First-principles data

Crystal  Case  Theory  Remark  ETS − EIS without zero-point energy [eV]
inward transport of atomic fluorine at the ScSi (010) facet terminated by scandium  axes c < a < b, the most weakly bound atom of an adsorbed layer of 5.2 F atoms/nm² (3 per cell), with the others left on the surface, from its most stable site up to 2.15 Å deep to that 2.15 to 4.3 Å deep  RPBE on rescaled rev-vdW-DF2 geometries  not checked against measurements; not the effective barrier, as the route passes a lower minimum that would trap the atom  0.13
outward F migration at the mixed Mo/Si termination of tetragonal MoSi2(110)  the most weakly bound atom of an adsorbed layer of 9.3 F atoms/nm² (5 per cell), with the others left on the surface, from its most stable site 2.15 to 4.3 Å deep to that on the surface  r2SCAN+rVV10 on rescaled rev-vdW-DF2 geometries  not checked against measurements; metastable, as a structure with a displaced host atom lies lower; a lower route may have been missed; the saddle leads to a state with another adatom moved; not the effective barrier, as the route passes a lower minimum that would trap the atom  0.02
outdiffusion of sulfur at the PtSi(011) surface with Si termination  b < a < c setting, 1.3 S/nm², from the most stable site 2.37–4.73 Å deep to the most stable site within 2.37 Å of the surface  BEEF-vdW on rescaled rev-vdW-DF2 geometries  not checked against measurements; metastable, as a structure with a displaced host atom lies lower; the saddle leads to a state with a displaced host atom; not the effective barrier, as the route passes a lower minimum that would trap the atom  0.49
outward diffusion of F at the Al-terminated θ-CuAl2(001) surface  the most weakly bound atom of an adsorbed layer of 5.5 F atoms/nm² (4 per cell), with the others left on the surface, from its most stable site 2.15 to 5 Å deep to that up to 2.15 Å deep  rev-vdW-DF2  not checked against measurements; not the effective barrier, as the route passes a lower minimum that would trap the atom  1.25
N in-diffusion at Si-terminated C54 TiSi2(111)  axes a < b < c, 1.5 N atoms/nm², from its most stable site up to 2.15 Å deep to that 2.15 to 4.3 Å deep  BEEF-vdW on rescaled rev-vdW-DF2 geometries  not checked against measurements; the clean surface is partly reconstructed; not the effective barrier, as the route passes a lower minimum that would trap the atom  1.43
S out-diffusion at the N-terminated ε-TaN(10-11) surface  S coverage 1.2 nm⁻², outward, lowest-energy site at 2.15–4.3 Å depth → lowest-energy surface site  rev-vdW-DF2  not checked against measurements; the saddle leads to a state with a displaced host atom; not the effective barrier, as the route passes a lower minimum that would trap the atom  0.91